Calculated properties

Q: What does DFT (r2SCAN) give for Ag substituting for Bi (next to 1 Bi and 3 Pd) in PtPd3Bi8 in R-3 (1 in 16)?
A: The lattice parameter a is 9.575 angstrom, the c is 11.61 angstrom, the avg. dopant–NN distance (4 neighbors) is 2.829 angstrom and the relative variation of the volume per atom is -1.151 %.

Q: What does DFT (r2SCAN) give for In6P2As3Sb in Pmm2?
A: The lattice parameter a is 4.317 angstrom, the b lattice parameter is 13.01 angstrom and the c is 6.110 angstrom.

Q: What does hybrid DFT (HSE06) give for As_{Bi} in CsKPb2Bi2 in Cm, no. 8 (1 in 12)?
A: The substitution energy E_sub is 0.10 eV.

Q: What does DFT (r2SCAN) give for a (100)-oriented Rb2NaHgF6 surface in I4/m, no. 87 (9.2 Å film)?
A: The average distance from each atom to its closest neighbor is 2.241 angstrom, the slab thickness between the outermost nuclei is 8.435 angstrom and the shortest interatomic distance is 2.040 angstrom.